First-principles data

| formula | space group | case | functional | remark | result |
|---|---|---|---|---|---|
| ordered In0.5Al0.5P | P-4m2 | In-site Sr | DD-RSH-CAM | this method missed its lab check on levels | PL FWHM (300 K, electron capture, initial charge 0) 0.30 eV |
| monoclinic HfO2 | - | Hf-site Mg paired with O-site S, charge +1, spin 1/2, on the O site with 3 Hf at a mean 2.08 Å, about C1 symmetry, nucleus: O with 1 S at 1.61 Å, 2 Hf at 2.15 to 2.31 Å and 1 Mg at 2.47 Å, 1.61 Å from the atom with the most spin | DD-PBE0 on HSE06 geometries | this charge is never the stable one | Fermi contact hyperfine coupling a_iso of ¹⁷O -10.4 MHz; ¹⁷O anisotropic HFCC A_aniso (A∥ = A_iso + 2A_aniso) -20.3 MHz; ¹⁷O quadrupole coupling constant -8.85 MHz; ∫(ρ↑ − ρ↓) dV over the atom's Voronoi cell 0.112 electrons |